First-principles data

Mn$_{2}$Y$_{3}$Ge$_{7}$ [P2/m], neutral vacant manganese site, 24-atom cell, from the pure elements by PET-OMat-S (machine-learned potential) => formation enthalpy 0.55 eV
Pd$_{2}$Te$_{3}$, (10$\bar{1}$0)-oriented slab, about 11 Å thick by GGA-PBEsol => theoretical energy gap 0.00 eV
CuB2C8N8 [C2/m], sheet, 1 layer by r²SCAN+D3(BJ) => magnetic moment per atom 0.05 μB/atom
Cu$_{3}$MgSr$_{2}$As$_{4}$ [C222], manganese incorporated on the copper sublattice (5-fold site), 1 in 9 by r²SCAN+rVV10 => N(E) within ~0.4 eV of E$_{F}$ 0.144 states/eV per atom, total spin magnetic moment of the cell 4.305 μ_B, largest local magnetic moment (spin contribution) 3.836 μ_B
FeSi [Pm$\bar{3}$m], arsenic incorporated on the silicon sublattice, 1 in 16 by PBEsol+DMFT => maximum PM-phase persistent d-shell moment 0.181 μ_B, largest instantaneous d-shell moment m$_{inst}$ 1.581 μ_B
Hf$_{2}$BiNaO$_{6}$ [C2/m], nitrogen incorporated on the oxygen sublattice (2-fold site), 1 in 18 by HISS => theoretical HOMO-LUMO energy gap ΔE$_{HL}$ 2.789 eV, total spin magnetic moment of the cell 1 μ_B, largest local magnetic moment (spin contribution) 0.718 μ_B
(001)-oriented WTa$_{6}$C$_{7}$ surface [C2/m], 13.9 Å film by HLE17 => work function Φ 4.61 eV
CaSr$_{2}$I$_{6}$, neutral vacant iodine site (next to 3 Sr) in a sheet, 45-atom cell by r²SCAN+D3(BJ)-ATM => total spin magnetic moment of the cell 1 μ_B, largest local magnetic moment (spin contribution) 0.071 μ_B
(001)-oriented Ca$_{3}$Sr$_{2}$Ba$_{4}$ surface [C2/m], 9.9 Å film by r²SCAN => work function Φ 2.34 eV
(010)-oriented Al$_{4}$CuRu$_{4}$Nb surface [Amm2], 8.4 Å film by BEEF-vdW => N(E) within ~0.2 eV of E$_{F}$ 0.474 states/eV per atom
GaCu$_{3}$Hf$_{2}$ [Fmmm], neutral gallium-on-hafnium antisite (next to 10 Cu, 2 Ga and 2 Hf), 36-atom cell, from the pure elements by r²SCAN => formation enthalpy 1.00 eV
GaAl$_{3}$Bi$_{4}$O$_{12}$ [P2] by r²SCAN => calculated density 7.245 g/cc, average nearest-neighbor distance 1.867 angstrom, cell parameter a 5.079 angstrom, lattice parameter b 9.916 angstrom, lattice parameter c 5.364 angstrom, cell angle beta (conventional cell) 90.30 deg